Computed values

Formula; Symmetry; System; Theory; Remark; Result
bare Mo(110); -; "C atom (in CH3; bonded to 3 H, and to 3 Mo of the surface) of reacted SiMe3F (split into C2H6FSi (on Mo) and CH3 (on Mo)), coverage 0.89 per nm²"; PBEsol ΔSCF on r2SCAN+rVV10 geometries; "its lab check passed, but had no case like this; other products may be lower"; EB(C 1s) (EF = 0, calibrated to one experimental line) 284.29 eV
WSi2 (tungsten disilicide); I4/mmm; interstitial chlorine diffusion, in the fastest direction, within the (001) plane; r2SCAN+rVV10 + harmonic transition-state theory on rescaled r2SCAN geometries and vibrations; "not checked against measurements; most of the impurity would be trapped at vacancies, so a measured diffusivity would be lower"; "log₁₀ D (D in m²/s) at 100 °C -27.5; log₁₀ D (D in m²/s) at 400 °C -18.1; log₁₀ D (D in m²/s) at 800 °C -13.7; diffusion activation energy Q (from the slope of the Arrhenius plot at 400 °C) 1.57 eV; log10 of the diffusion pre-exponential factor D0 (m²/s) at 400 °C -6.4"
CF4 on a fluorinated rutile SnO2(110) slab with 4.7 terminal and 4.7 bridging F per square nanometre; -; coverage 0.78 per nm², intact; HSE06-D3//r2SCAN+rVV10; "not checked against measurements; depends on the slab's thickness"; E_ads (negative for stable adsorption) -0.16 eV
bilayer of GaSe-type GaInS2 (S-In-Ga-S from the bottom) on GaSe in AbbA AbbA stacking; -; sites lettered from the bottom, anions in capitals, strained to a common lattice; HSE06-D3(BJ) on r2SCAN+rVV10 geometries; not checked against measurements; electrostatic potential offset between vacuum plateaus (top minus bottom) 378.3 mV
2H-aluminum nitride; -; silicon substitutional on aluminum complexed with a nitrogen-site vacancy, net spin 0 μB at charge +2 and 1 μB at charge +1; HISS; the pair isn't bound at some charges; "ΔQ (+2/+1) 2.16 amu^½ Å; maximum atomic displacement between charge states +2 and +1 0.25 Å"
OH-terminated α-cristobalite SiO2(101) with 4.9 single Si-OH groups per nm²; -; band of the symmetric C-H stretch of CH3 bonded to N (5 modes per cell) at the reacting site after the step Hf-O-H* + Zr(NMe2)4 → Hf-O-Zr(NMe2)3* + HNMe2 (earlier: HfCl4 binds at O-H and loses Cl as HCl, then H2O replaces the grafted group's Cl with OH, releasing HCl (three times)), 1.6 nm² cell; r2SCAN+rVV10; "such values missed their lab check in r2SCAN+rVV10; the product may have lower forms"; "intensity-weighted average harmonic wavenumber 2936 1/cm; anharmonic wavenumber ν̃_anh (Morse approximation) 2803 1/cm; harmonic vibrational frequency upon H-to-D isotopic substitution 2109 1/cm"
Langmuir–Hinshelwood step MoO2Br2* + Si* → MoO2Br* + SiBr* on Si-precovered (8.9 Si per nm²), Si-terminated Mo3Si(110); -; 1.35 nm² cell; optB88-vdW//rev-vdW-DF2; "the same calculation in rev-vdW-DF2 missed its lab check on clean surfaces' barriers; the surface itself rearranges; only an estimate, as no saddle converged"; "reaction barrier referenced to the separately adsorbed reactants 0.11 eV; TS energy shift, covered minus clean surface, gas-referenced 0.01 eV"
SiH3Br on the Si/Ti-terminated C54 TiSi2(131) surface (a < b < c setting); -; -; optB88-vdW//rev-vdW-DF2; "the same calculation in rev-vdW-DF2 missed its lab check on binding energies; some starts fell apart, so it may be short-lived"; "Gibbs adsorption energy within the harmonic approximation at 200 °C and 10 Pa -0.40 eV; Gibbs adsorption energy within the harmonic approximation at 300 °C and 10 Pa -0.15 eV; Gibbs adsorption energy within the harmonic approximation at 400 °C and 10 Pa 0.09 eV"
gaseous Fe(CO)3(PF3); -; name: tricarbonyl(trifluorophosphine)iron; ωB97X-D3(BJ); a ground state's spin is unsure; "maximum Hirshfeld spin population on a single CO ligand 0.14; Hirshfeld-partitioned spin population on coordinated PF3 0.03"
amorphous In-Ga-Zn oxide (In:Ga:Zn = 1:4:1); -; O atom (bonded to 3 Ga at 1.87 to 1.90 Å), defect-free, quenched sample 8; LAK on r2SCAN geometries; "such values missed their lab check; a learned potential made the glass"; ¹⁷O NMR quadrupolar coupling parameter C_Q 6.16 MHz
Si–H hydrolysis of SiH3-H (aqueous, H3PO4-assisted); -; 3 further explicit waters, etchant at 1 mol/L, direct path with no adduct; PBE0-D3(BJ)/SMD//B3LYP-D4; "this method missed its lab check; the change with temperature is unreliable"; "log₁₀(k_TST/s⁻¹) per bond (80 °C, [etchant] = 1 M) -5.7; log₁₀(k_TST/s⁻¹) per bond (160 °C, [etchant] = 1 M) -3.7"
Si3Ge (P-4m2) doped with aluminum to 1.9×10²⁰ cm⁻³ (0.521% of the silicon sites); -; ordered alloy, periodic array of neutral dopants, site beside 2 Si and 2 Ge, at the undoped r2SCAN lattice, site symmetry mm2; r2SCAN; "the same calculation in HSE06 missed its lab check; another form is close in energy, and other methods may prefer it"; Δm*_opt/m*_opt due to SOC (undoped host, rigid bands, same p) 13 %